First-principles data

A substitutional platinum impurity at the germanium site (Pt_Ge) in zinc-blende Ge0.5Si0.5 in #216 was studied in DFT (r2SCAN), where its distance between Pt and its nearest neighbor Si in the +1 charge state equals 2.35 angstrom, its off-center displacement of Pt (charge state +1) equals 0.05 angstrom, its distance between Pt and its nearest neighbor Si in the 0 charge state equals 2.31 angstrom, its off-center displacement of Pt (charge state 0) equals 0.18 angstrom, its distance between Pt and its nearest neighbor Si in the -1 charge state equals 2.30 angstrom and its off-center displacement of Pt (charge state -1) equals 0.17 angstrom.
An O atom (bonded to 1 Ga and 3 Zn; 3.80 Å from the defect) at interstitial H (charge -1; as a hydroxyl; nearest metals Zn at 2.2 Å, Zn at 2.4 Å, In at 2.8 Å, Ga at 2.9 Å and Zn at 3.1 Å) in InGaZnO4 with an amorphous structure was studied in DFT (r2SCAN) (remark: such values missed their lab check; a learned potential made the glass; metals trap two of the electrons, and in HSE06 such forms are almost never as stable as charge +1; includes a lasting rearrangement of the glass), where its ¹⁷O NMR quadrupolar coupling parameter C_Q equals -2.85 MHz and its EFG tensor asymmetry equals 0.35.